First-principles data

1. ZnBa2O3 (#71), uniaxial strain ∥ [100]: +1%: r2SCAN average electron effective mass 0.62 m₀
2. Pb2OF2 (#137): LDA average electron effective mass 0.51 m₀
3. AlCuMgTe3 (#8): r2SCAN (remark: doubtful) average electron effective mass 0.19 m₀
4. ZnSnO2 (Pmmn): revTPSS average electron effective mass 0.16 m₀
5. Cu3KRb2P2 (#166): PBEsol average electron effective mass 0.45 m₀
6. Al3Ga2Sc3P8 (#35), +0.8% (001) biaxial strain: r2SCAN average electron effective mass 0.37 m₀
7. C10H8I2N2Pt (#15), at a pressure of 2 GPa: rVV10 (remark: doubtful: the cell may not be fully relaxed) average electron effective mass 2.64 m₀
8. C5H9Br4Hg2NO2 (#1): HSE06+D3 average electron effective mass 0.81 m₀
9. CdVI4 (#12): r2SCAN+D3(BJ) average electron effective mass 0.46 m₀
10. C20H16Cl4Cu4As4 (#2): HLE17 (remark: doubtful) average electron effective mass 6.24 m₀
11. Mg2AsBiO6 (#146): mBJ average electron effective mass 0.85 m₀
12. Ac2SiI2 (#164), -1% (0001) biaxial strain: rMS-RPBEl average electron effective mass 0.32 m₀
13. NaO (#64): WC average electron effective mass 0.95 m₀
14. MgCd4S3Se2 (R3m): PBEsol average electron effective mass 0.11 m₀
15. TiCs2F2Cl4 (#12): LDA average electron effective mass 1.87 m₀
16. SiCl4 (#217), at a pressure of 0.5 GPa: r2SCAN+D4 average electron effective mass 0.80 m₀
17. rocksalt ZnO (#225), uniaxial strain ∥ [111]: -0.5%: r2SCAN average electron effective mass 0.22 m₀; vs lab value: unstrained ZnO (wurtzite, P63mc): electron mass 0.24 m_e
18. IBr3 (#2), at a pressure of 3 GPa: LDA (remark: doubtful) average electron effective mass 0.26 m₀
19. C3H3BrN2O3 (#11): HSE12+SOC average electron effective mass 3.94 m₀
20. Ga3AlN4 (#38): LDA average electron effective mass 0.23 m₀
21. C10H6B2F4N4 (C2/m): LDA average electron effective mass 3.45 m₀
22. C2H3InClN (#11), at a pressure of 0.5 GPa: optB88-vdW average electron effective mass 0.08 m₀
23. SnGe4S3Te2 (R3m), +0.8% biaxial strain in the (0001) plane: PBEsol (remark: doubtful: the gap is so narrow that the bands may be inverted) average electron effective mass 0.13 m₀
24. ZnCu2GeS4 (#40): r2SCAN average electron effective mass 0.17 m₀